Computed values

[transition-state theory on rev-vdW-DF2//r²SCAN+rVV10] pristine Cu(111), reaction HfCl4 → HfCl3* + Cl* at a full inhibitor layer of thiophene (bound by thiophene → C4H3S* + ½ H2; 4.7 per nm²), at a gas pressure of 10 Pa, in a 1.48 nm² simulation cell (remark: not checked against measurements; the inhibitors move aside, over an unknown barrier; with estimated vibrations): Arrhenius activation energy of the reaction from the adsorbed state at 250 °C = 1.32 eV, lg(k/s⁻¹) for the reaction starting from the adsorbed state, 250 °C = 0.4, base-10 logarithm of the reverse rate coefficient in s⁻¹ at 250 °C = 11.9, log10 of the forward rate per site in s⁻¹ at 250 °C, ignoring the reverse reaction = -9.6